Computed values

Calculations on a single Mo adatom on the Cu(111) surface alloy with 25 at.% Co in the outermost layer with RPBE (remark: not checked against measurements; functionals disagree on its spin; the added element's arrangement is assumed) yield a hopping barrier along the easiest diffusion direction of 0.755 eV and an activation barrier for atomic exchange between the adatom and the surface layer of 0.953 eV.